First-principles data

[DFT (PBEsol)] Nb3ZrN4 (space group #221) (remark: doubtful: it includes the strain energy of another functional's geometry): energy of mixing from ZrN and NbN in the Fm-3m structure = 0.805 meV/atom
[SevenNet-0 (machine-learned potential)] NbZr3N4 (space group #221): energy of mixing from ZrN and NbN in the Fm-3m structure = -13.17 meV/atom